Q: What does r2SCAN give for the (111) surface of HoPd2Sn (Fm-3m)?
A: The work function φ is 4.52 eV.

Task: estimate the r2SCAN result for the (11-22) surface of PtTl2 (P63/mmc).
Answer: work function φ 3.55 eV